Calculated properties

N substituting for O (site 4 of 5) in Na2H4NiSe2O10 (space group P-1) (1 in 20) was studied in r2SCAN, where its substitution energy E_sub equals 4.70 eV.
Within r2SCAN, Hf substituting for Zr (site 2 of 2) in Zr4AuC2As (space group P-6m2) (1 in 16) is found to have a substitution energy E_sub of 0.03 eV.
Within rVV10, In substituting for Au in Ca2Pd3AuSi4 (space group P-4m2) (on 1 of 4 sublattice sites) (remark: doubtful: it includes the strain energy of another functional's geometry) is found to have a substitution energy E_sub of 0.95 eV.
Within rVV10, N substituting for S (site 2 of 3) in Ga8Te5S3 (space group P3m1) (on 1 of 9 sublattice sites) is found to have a substitution energy E_sub of 2.77 eV.